Simulation summary

Task: estimate the rVV10 result for Pt6CoFe in R-3m, rhombohedral (superlattice with a 2 + 2 repeat).
Answer: magnetic moment per atom 0.9 μB/atom

Task: estimate the BLYP result for NbTaCo3Ir in R3m.
Answer: magnetic moment per atom 0.3 μB/atom

Task: estimate the DFT-PBEsol result for Mn2TiB in Cmcm, orthorhombic.
Answer: magnetic moment per atom 0.1 μB/atom

Q: What does r²SCAN+rVV10 give for hübnerite (WMnO4) (remark: not the ground state)?
A: The magnetic moment per atom is 0.8 μB/atom.

Task: estimate the HISS result for GdVO4 in I41/amd.
Answer: magnetic moment per atom 1.2 μB/atom

Q: What does N12-SX give for ZnMnSr2O2SeS in P3m1, trigonal (superlattice with a 2 + 2 repeat)?
A: The magnetic moment per atom is 0.6 μB/atom.

Task: estimate the DFT-PBEsol result for Am2O2BrCl in P21/m (2 + 2 superlattice).
Answer: magnetic moment per atom 2.0 μB/atom

Q: What does DFT-PBEsol give for LiNi3 in Pm-3m, cubic?
A: The magnetic moment per atom is 0.3 μB/atom.

Q: What does PBEsol+U give for GdCsSeS in P2/m, monoclinic (superlattice with a 1 + 1 repeat)?
A: The magnetic moment per atom is 1.8 μB/atom.

Task: estimate the DFT-r2SCAN result for MgNd2CoCd in P4/mmm (remark: doubtful: the cell isn't fully relaxed).
Answer: magnetic moment per atom 1.4 μB/atom

Q: What does DFT-PBEsol give for half-Heusler PtTmSb?
A: The magnetic moment per atom is 0.5 μB/atom.

Task: estimate the OFR2 result for Co3Fe3Pd2Pt2 in Pmm2, orthorhombic (superlattice with a 1 + 1 repeat).
Answer: magnetic moment per atom 1.5 μB/atom

Task: estimate the DFT-HSE06 result for Ni4PdCoFe2 in P4/mmm, tetragonal (superlattice with a 1 + 1 repeat).
Answer: magnetic moment per atom 1.4 μB/atom

Q: What does DFT (LDA) give for TaFe2Ni2Zn in Imm2 (1 + 1 superlattice)?
A: The magnetic moment per atom is 0.0 μB/atom.

Task: estimate the DFT-r2SCAN result for FeMnB in P4/mbm, tetragonal (superlattice with a 1 + 1 repeat).
Answer: magnetic moment per atom 1.4 μB/atom

Q: What does DFT-r2SCAN give for Nd2O3 in P-3m1 (remark: doubtful: the cell isn't fully relaxed)?
A: The magnetic moment per atom is 1.2 μB/atom.

Q: What does WC give for In2Al2CoFe3 in P4mm, tetragonal (superlattice with a 2 + 2 repeat)?
A: The magnetic moment per atom is 0.5 μB/atom.

Task: estimate the DFT-PBEsol result for AuAgTi2 in Pmm2, orthorhombic (superlattice with a 3 + 3 repeat).
Answer: magnetic moment per atom 0.2 μB/atom

Q: What does TASK give for InGdO3 in P3m1, trigonal (superlattice with a 1 + 1 repeat)?
A: The magnetic moment per atom is 1.4 μB/atom.

Q: What does DFT (LDA) give for GaAlCo4Nb2 in P4/mmm, tetragonal (superlattice with a 1 + 1 repeat)?
A: The magnetic moment per atom is 0.4 μB/atom.

Q: What does SOGGA give for CoNiCuAl3 in Pmmm (1 + 1 superlattice)?
A: The magnetic moment per atom is 0.1 μB/atom.

Task: estimate the DFT-PBEsol result for RbGdSeS in P2/m.
Answer: magnetic moment per atom 1.8 μB/atom

Task: estimate the PBEsol+U result for GdCsS2 in R-3m, rhombohedral.
Answer: magnetic moment per atom 1.8 μB/atom

Task: estimate the mBEEF result for FePrSi2 in Cmcm, orthorhombic.
Answer: magnetic moment per atom 0.7 μB/atom